Simulation summary

Formula; Symmetry; Method; Density of states within about 0.2 eV of the Fermi level [states/eV per atom]; Mean Fermi velocity [10⁵ m/s]
VCu3; Fm-3m; DFT (PBEsol); 0.547; 2.805